Calculated properties

crystal; space group; system; theory; remark; result
Ge9SnSi2; Cm; +3% uniaxial strain along [010]; GFN1-xTB (tight binding); -; "energy relative to the unstrained cell 5.734 meV/atom; uniaxial stress, positive in tension 2.403 GPa"
2H-ZnS; -; +2% (0001) biaxial strain, out-of-plane dimension fixed; SevenNet-0 (machine-learned potential); -; "energy relative to the unstrained cell 8.146 meV/atom; mean in-plane stress, positive in tension 3.077 GPa"
δ-MoN; P6₃mc; -0.5% biaxial strain parallel to (0001); MACE-MPA-0 (machine-learned potential); doubtful; "energy relative to the unstrained cell 0.955 meV/atom; mean in-plane stress, positive in tension -3.548 GPa"
SnGeTe₂; Pm; +2% biaxial strain parallel to (001); PBE; -; "energy relative to the unstrained cell 5.829 meV/atom; mean in-plane stress, positive in tension 1.478 GPa"
ScSnSe₂I; I4̄m2; uniaxial [001] strain of +3%, laterally clamped; LDA; -; "energy relative to the unstrained cell 6.941 meV/atom; uniaxial stress, positive in tension 2.294 GPa"
TiNbCo₄; R3̄m; under +1.5% shear between [11̄00] and [0001]; PET-OMat-S (machine-learned potential); -; "energy relative to the unstrained cell 0.851 meV/atom; shear stress 1.438 GPa"
Ge₃Si₇; Imm2; +1.6% (001) biaxial strain, out-of-plane dimension fixed; GFN1-xTB (tight binding); -; "energy relative to the unstrained cell 6.226 meV/atom; mean in-plane stress, positive in tension 2.626 GPa"
SiGe5N8; Pm; +1.5% uniaxial strain along [001]; PET-OMAD-S (machine-learned potential); -; "energy relative to the unstrained cell 1.801 meV/atom; uniaxial stress, positive in tension 3.273 GPa"